First-principles data

[r2SCAN] Tl2AcReO6 [C2/m, no. 12]: energy of formation = -1.99 eV/atom
[r2SCAN+rVV10] Fr2AgSbI6 [Fm-3m, no. 225], Sb-121 Mossbauer data: isomer shift against InSb (Sb) = -7.81 mm/s, quadrupole coupling (Sb) = 0.00 mm/s
[r2SCAN + SOC] C10H24Br2GeP2 [C2/c, no. 15]: valence spin splitting = 0.00 meV, valence spin splitting coefficient α = 0.00 eV Å, conduction spin splitting = 0.00 meV, conduction spin splitting coefficient α = 0.00 eV Å
[r2SCAN shifted to the HSE06 gap] KMn(SeO4)2 [P-1, no. 2]: refractive index at 589 nm (at 23° from c) = 1.76, refractive index at 589 nm (at 32° from a) = 1.79, refractive index at 589 nm (at 59° from b) = 1.86
[r2SCAN] Fe2AlB2 [Cmmm] (remark: metallic, and in good metals electrons carry most of the heat): electronic thermal conductivity by Wiedemann Franz at 300 K (PBEsol) = 23 W/(m K), bulk over shear modulus = 1.48, longitudinal sound speed = 8.65 km/s, transverse sound speed = 5.16 km/s, mean sound speed = 5.71 km/s, Debye temperature = 816 K, minimum lattice thermal conductivity = 2.4 W/(m K)
[r2SCAN+rVV10] Cs4RbK3H8 [R-3m]: electrons per atom (filled shells, Cs 5p) = 6.0, band centre from the valence band top (filled shells, Cs 5p) = -8.42 eV, electrons per atom (filled shells, Rb 4p) = 6.0, band centre from the valence band top (filled shells, Rb 4p) = -10.47 eV, electrons per atom (filled shells, K 3p) = 6.0, band centre from the valence band top (filled shells, K 3p) = -13.27 eV
[r2SCAN] VMnNi4 [C2/m, no. 12]: plasma frequency = 3.91 eV, rms Fermi velocity = 2.81 ×10⁵ m/s, resistivity times mean free path = 10.5 ×10⁻¹⁶ Ω m², lowest plasma frequency = 3.41 eV, highest plasma frequency = 4.33 eV, resistivity times mean free path along best axis = 8.83 ×10⁻¹⁶ Ω m²
[r2SCAN] La2Pd4GaSn3 [P-4m2, no. 115]: states at the Fermi level per eV per atom of its element (La 5d) = 0.91, states at the Fermi level per eV per atom of its element (La 4f) = 0.090, states at the Fermi level per eV per atom of its element (Pd 4d) = 0.26, states at the Fermi level per eV per atom of its element (Ga 4s) = 0.037, states at the Fermi level per eV per atom of its element (Ga 4p) = 0.52, states at the Fermi level per eV per atom of its element (Sn 5s) = 0.036
[r2SCAN+rVV10] Cs2AgAuCl6 [I4/mmm]: shear modulus = 12.0 GPa, Young's modulus = 30.7 GPa, Poisson ratio = 0.28, density = 4.57 g/cm³, hydrostatic bulk modulus = 23.1 GPa, universal anisotropy index = 0.63
[r2SCAN+rVV10] C13H15BrF4N2 [Cc, no. 9]: electrons per atom (filled shells, Br 4p) = 5.7, band centre from the valence band top (filled shells, Br 4p) = -0.19 eV, electrons per atom (filled shells, F 2p) = 5.2, band centre from the valence band top (filled shells, F 2p) = -6.72 eV
[r2SCAN] Ni2IrSn4 [C2/m]: wavelength (dip in reflectance) = 450 nm, reflectance (dip in reflectance) = 46 %
[HSE06] Ag3In2SbSe6 [P-3m1, no. 164]: theoretical band gap = 0.00 eV
[r2SCAN] CaAu4Al4 [P42/nmc, no. 137]: absorption of a small sphere in water (400 to 700 nm) = 17 μm²/μm³, absorption of a small sphere in water (700 to 1350 nm) = 3.9 μm²/μm³
[r2SCAN] Zr2P [Cmmm, no. 65]: electrons per atom (filled shells, Zr 4d) = 3.1, band centre from the Fermi level (filled shells, Zr 4d) = -1.88 eV, electrons per atom (filled shells, P 3p) = 3.7, band centre from the Fermi level (filled shells, P 3p) = -3.90 eV
[r2SCAN+U] CaNi2O4 [I41/amd, no. 141]: energy above hull = 99 meV/atom, density = 4.65 g/cm³
[r2SCAN] CaCu2In [Pnma, no. 62]: mean Bader charge (Ca) = 1.39 e, mean Bader charge (Cu) = -0.60 e, mean Bader charge (In) = -0.18 e
[r2SCAN] Ta5Nb4Al [C2/m, no. 12]: energy of formation = -0.06 eV/atom
[r2SCAN] Ti2Co3Si [P63/mmc, no. 194]: mean interband ε2 from 800 to 2500 nm = 51
[r2SCAN] V2RuPt [C2/m]: shear modulus = 105 GPa, Young's modulus = 275 GPa, Poisson ratio = 0.31, density = 12 g/cm³, hydrostatic bulk modulus = 240 GPa, universal anisotropy index = 0.35
[r2SCAN] Sr2Pd4PtSn3 [P-4m2, no. 115]: width of hyperbolic range = 0.00 eV, mean interband ε2 from 800 to 2500 nm = 29
[r2SCAN] Bi4CrS7 [C2/m, no. 12]: sizes of spin moments (with spin-orbit coupling, Cr) = 3.32 μB, net spin moment (with spin-orbit coupling) = 3.87 μB per formula unit
[r2SCAN] CsRuIrAs2 [I-4m2, no. 119]: theoretical band gap with spin-orbit coupling = 0.00 eV
[r2SCAN] hexagonal Laves phase LuOs2: mean Bader charge (Lu) = 1.64 e, mean Bader charge (Os) = -0.82 e
[r2SCAN] Ca5TaN5 [Pbcm, no. 57]: energy of formation = -1.31 eV/atom
[r2SCAN] La5Mg3 [P4/mmm, no. 123] (remark: metallic, and in good metals electrons carry most of the heat): bulk over shear modulus = 1.54, longitudinal sound speed = 3.42 km/s, transverse sound speed = 2.02 km/s, mean sound speed = 2.24 km/s, Debye temperature = 207 K, minimum lattice thermal conductivity = 0.40 W/(m K)
[r2SCAN] HfTa5B4 [P4/m, no. 83]: elastic constant (C11) = 518 GPa, elastic constant (C12) = 100 GPa, elastic constant (C13) = 141 GPa, elastic constant (C33) = 448 GPa, elastic constant (C44) = 197 GPa, elastic constant (C66) = 156 GPa
[r2SCAN+rVV10] C11H9F3RuS [P-1, no. 2]: electron density of states mass = 13 m_e, effective density of conduction states at 300 K = 1.1e+21 per cm³, distance to the next conduction band = 0.00 eV, hole mass = 9.2 m_e, hole density of states mass = 8.5 m_e, effective density of valence states at 300 K = 6.2e+20 per cm³
[r2SCAN+U+rVV10] Rb2LiMnCl6 [P-3m1, no. 164]: energy of formation = -1.86 eV/atom
[r2SCAN+rVV10] Sr5Te4Se [I4/mmm]: volume = 35.8 Å³/atom
[r2SCAN+rVV10] Ba2OSe [Pmn21]: gap slope with pressure = -31.4 meV/GPa, theoretical gap slope with log volume = 1.53 eV, theoretical least direct gap slope with log volume = 1.53 eV, hydrostatic bulk modulus = 48.6 GPa
[r2SCAN] VPd12Sn3 [P4/mmm, no. 123]: largest spin moment within a sphere = 1.69 μB
[r2SCAN] ScCu5Al2 [P4/mmm, no. 123]: field gradient Vzz (Sc) = -1.29 ×10²¹ V/m², field gradient's asymmetry (Sc) = 0.00, quadrupole coupling size (Sc) = 6.88 MHz, highest NQR line (Sc) = 1.47 MHz